Computed values

1. Si(110), with one H on each top Si atom, etch step (*Si)(*SiH)2SiF + HF(g) → (*SiH)2SiF2 + *SiH (HF breaking the Si-Si back bond), 1.25 nm² cell: r²SCAN+rVV10 Si-F distance at the transition state (a bond that the reaction forms) 1.99 Å, Si-H distance at the transition state (a bond that the reaction forms) 2.01 Å, F-H distance at the transition state (a bond that the reaction breaks) 1.01 Å, Si-Si distance at the transition state (a bond that the reaction breaks) 2.90 Å, lower bound on the transition state's imaginary frequency 292 cm-1
2. β-Si3N4(0001) slab whose surface carries 6.0 F atoms and 6.0 NH species per nm², etch step (*N)SiF3 + *Si-F → *N-*Si + SiF4(g), where the two that stay were already bonded before the step (SiF4 leaving, with a neighbour's F; once the site has reacted with 2 HF), 1.50 nm² cell: r²SCAN+rVV10 (remark: the saddle covers only part of the step) Si-F distance at the transition state (a bond that the reaction forms) 1.57 Å, Si-F distance at the transition state (a bond that the reaction breaks) 3.06 Å, Si-N distance at the transition state (a bond that the reaction breaks) 2.53 Å, lower bound on the transition state's imaginary frequency 58 cm-1
3. hydroxylated (101) face of α-cristobalite (SiO2) bearing 4.9 Q³ silanols per nm², etch step (*O)3SiF + COF2(g) → (*O)2SiF2 + *OCOF (COF2 breaking the Si-O back bond), 1.63 nm² cell: r²SCAN+rVV10 Si-F distance at the transition state (a bond that the reaction forms) 1.89 Å, O-C distance at the transition state (a bond that the reaction forms) 1.57 Å, F-C distance at the transition state (a bond that the reaction breaks) 1.65 Å, Si-O distance at the transition state (a bond that the reaction breaks) 1.79 Å, lower bound on the transition state's imaginary frequency 262 cm-1
4. OH/4H-SiC(0001) (1 OH per surface Si site), etch step (*C)3Si(OH) + HF(g) → (*C)2SiF(OH) + *CH (HF breaking the Si-C back bond), 0.98 nm² cell: r²SCAN+rVV10 (remark: on the hexagonally stacked one of this polytype's two terraces) Si-F distance at the transition state (a bond that the reaction forms) 1.83 Å, C-H distance at the transition state (a bond that the reaction forms) 1.37 Å, F-H distance at the transition state (a bond that the reaction breaks) 1.14 Å, Si-C distance at the transition state (a bond that the reaction breaks) 2.21 Å, lower bound on the transition state's imaginary frequency 812 cm-1
5. amorphous Si2N2O with 1.7 NH2, 3.4 OH and 3.4 NH per nm², etch step (*NH)2(*O)Si(OH) + HF(g) + HF(g) → (*NH)2(*O)SiF + HF(g) + H2O(g) (HF replacing OH, with a second HF as the proton's relay), at the Si that starts bonded to O at 1.62, O at 1.66, N at 1.70 and N at 1.73 Å, whose 1.62 Å bond breaks, 1.18 nm² cell: r²SCAN+rVV10 (remark: one patch of a glass that a learned potential made; one site of one small amorphous model; the saddle covers only a later part of the step; the surface is metastable, as it has a lower form) Si-F distance at the transition state (a bond that the reaction forms) 1.68 Å, F-H distance at the transition state (a bond that the reaction forms) 0.95 Å, O-H distance at the transition state (a bond that the reaction forms) 0.97 Å, F-H distance at the transition state (a bond that the reaction breaks, shorter of two) 1.54 Å, F-H distance at the transition state (a bond that the reaction breaks, longer of two) 1.97 Å, Si-O distance at the transition state (a bond that the reaction breaks) 2.31 Å
6. clean (111) surface of Ir, reaction F* + SiF3* → SiF4 (ligand's removal by a reducing agent's fragment; following SiF4 → SiF3* + F*; the grafted Si is bonded to one Ir of the surface), 1.02 nm² cell: r²SCAN+rVV10 Si-F distance at the transition state (a bond that the reaction forms) 1.68 Å, Si-Ir distance at the transition state (a bond that the reaction breaks) 2.77 Å, F-Ir distance at the transition state (a bond that the reaction breaks) 2.25 Å, lower bound on the transition state's imaginary frequency 125 cm-1